Calculated properties

## FeIrCl6 (space group P-31c)
r2SCAN+U+rVV10 results
enthalpy of formation: -0.88 eV atom⁻¹

## CsYBe₂Cl₈ (space group R3̄, No. 148)
r2SCAN+rVV10 results
enthalpy of formation: -2.16 eV atom⁻¹

## CrAu₇ (space group Fm3̄m, No. 225)
DFT (r2SCAN) results
enthalpy of formation: -0.02 eV atom⁻¹

## Mg2AuGa8 (space group P4/mmm)
DFT (r2SCAN) results
enthalpy of formation: -0.05 eV atom⁻¹

## Hf₂TiNi₂Pd₂As₄ (space group Pm, No. 6)
DFT (r2SCAN) results
enthalpy of formation: -0.79 eV atom⁻¹

## Ir₂CuB₂ (space group I4/mmm, No. 139)
DFT (r2SCAN) results
enthalpy of formation: -0.20 eV atom⁻¹

## Ba₃AgO (space group C2/m, No. 12)
r2SCAN+rVV10 results
enthalpy of formation: -1.12 eV atom⁻¹

## C₁₄H₁₂BrNO₄ (space group C2, No. 5)
r2SCAN+rVV10 results
enthalpy of formation: -0.29 eV atom⁻¹